rev-vdW-DF2 predicts that Ir(CH2CHCH2)2(ads) → Ir(CH2CHCH2)(ads) + CH2CHCH2(ads) on Ir(111) (remark: the saddle is mainly another motion than the bond's breaking) has a Ir-C distance in the transition state (breaking bond) of 2.11 Å, a magnitude of the transition state's imaginary frequency (rigid slab) of 129 cm-1, a net Bader charge on the adsorbate in the transition state of -0.10 e and a zero-point correction to the forward barrier of -0.08 eV.